Computed values

Task: estimate the transition-state theory on optB88-vdW//r2SCAN+rVV10 result for tricarbonyl(2,3-dimethylbutadiene)ruthenium adsorbed on a full inhibitor layer of 3-hexyne (bound by hexyne → C6H9* + ½ H2; 3.2 per nm²) on clean Ru(0001) surface (1.57 nm² cell, gas at 10 Pa) (remark: not checked against measurements; with estimated vibrations).
Answer: log₁₀ of the equilibrium fractional surface coverage of the undissociated molecule at 250 °C, reactions excluded -9.9

Q: What does transition-state theory on optB88-vdW//r2SCAN+rVV10 give for Mo(CO)6 adsorbed on a full inhibitor layer of butylamine (bound by BuNH2 → C4H10N* + ½ H2; 6.1 per nm²), less one molecule per cell, on clean W(110) surface (1.48 nm² cell, gas at 10 Pa) (remark: not checked against measurements; it binds more strongly between the inhibitors; rates may be too high at low temperature; with estimated vibrations)?
A: The log₁₀ of the equilibrium fractional surface coverage of the undissociated molecule at 250 °C, reactions excluded is -7.7.

Task: estimate the transition-state theory on optB88-vdW//r2SCAN+rVV10 result for MoOCl4 adsorbed on a full inhibitor layer of acetic acid (bound by AcOH + OH* → C2H3O2* + H2O; 3.4 per nm²) on non-crystalline SiO2 with 4.1 surface OH groups per square nanometer (1.45 nm² cell, gas at 10 Pa) (remark: not checked against measurements; one patch of a glass that a learned potential made; the slab has a lower form; with estimated vibrations).
Answer: log₁₀ of the equilibrium fractional surface coverage of the undissociated molecule at 400 °C, reactions excluded -5.3

Q: What does transition-state theory on ωB97M-V//r2SCAN+rVV10 give for tetrakis(dimethylamido)hafnium adsorbed on non-crystalline HfO2 with 6.7 surface OH groups per square nanometer (1.19 nm² cell, gas at 10 Pa) (remark: not checked against measurements; includes a rearrangement of the surface; one patch of a glass that a learned potential made)?
A: The log₁₀ of the equilibrium fractional surface coverage of the undissociated molecule at 250 °C, reactions excluded is -0.1.

Task: estimate the transition-state theory on rev-vdW-DF2//r2SCAN+rVV10 result for H2O adsorbed on a full inhibitor layer of benzenethiol (bound by PhSH + NH2* → C6H5S* + NH3; 3.4 per nm²) on amorphous Si3N4 film surface with NH2 and NH site densities of 4.3 and 4.3 nm⁻², respectively (1.16 nm² cell, gas at 10 Pa) (remark: r2SCAN+rVV10 missed its lab check on layers' densities and losses; one patch of a glass that a learned potential made; the slab has a lower form).
Answer: log₁₀ of the equilibrium fractional surface coverage of the undissociated molecule at 250 °C, reactions excluded -9.5

Q: What does transition-state theory on rev-vdW-DF2//r2SCAN+rVV10 give for (1-ethyl-1,4-cyclohexadiene)(ethylbenzene)ruthenium adsorbed on a full inhibitor layer of pyridine (bound by pyridine → C5H4N* + ½ H2; 4.5 per nm²), less one molecule per cell, on clean TiN (100) facet (1.78 nm² cell, gas at 10 Pa) (remark: not checked against measurements; its electronic state is in doubt; with estimated vibrations)?
A: The log₁₀ of the equilibrium fractional surface coverage of the undissociated molecule at 250 °C, reactions excluded is -10.8.

Q: What does transition-state theory on rev-vdW-DF2//r2SCAN+rVV10 give for bis(tert-butylimido)bis(dimethylamido)molybdenum adsorbed on a full inhibitor layer of aniline (bound by aniline → C6H6N* + ½ H2; 2.6 per nm²) on clean Mo(110) surface (1.54 nm² cell, gas at 10 Pa) (remark: not checked against measurements; with estimated vibrations)?
A: The log₁₀ of the equilibrium fractional surface coverage of the undissociated molecule at 250 °C, reactions excluded is -9.3.

Task: estimate the transition-state theory on rev-vdW-DF2//r2SCAN+rVV10 result for tetrakis(dimethylamido)hafnium adsorbed on a full inhibitor layer of acetylacetone (enol) (bound by Hacac → C5H7O2* + ½ H2; 2.7 per nm²) on clean Cu(111) surface (1.48 nm² cell, gas at 10 Pa) (remark: not checked against measurements; includes a rearrangement of the surface; the inhibitors move aside, over an unknown barrier; with estimated vibrations).
Answer: log₁₀ of the equilibrium fractional surface coverage of the undissociated molecule at 250 °C, reactions excluded -8.1